Computed values

1. Pr<sub>3</sub>In<sub>2</sub>Sn<sub>3</sub> in No. 63, (110) surface: r²SCAN surface formation energy 0.87 J/m2
2. YAuIn in No. 189: the Boltzmann equation for a metal (r2SCAN, scaled by Ziman's formula, with PBEsol's spin-orbit correction) r2SCAN Ziman electron-phonon resistivity at 77 K, SOC-corrected where applicable 8.92 uOhm cm
3. SrMg<sub>5</sub>O<sub>6</sub> in No. 12: r²SCAN net magnetic moment μ 0.00 μ_B/atom
4. Gd<sub>3</sub>AsS<sub>2</sub> in No. 164: r2SCAN+rVV10 K<sub>0</sub> 91 GPa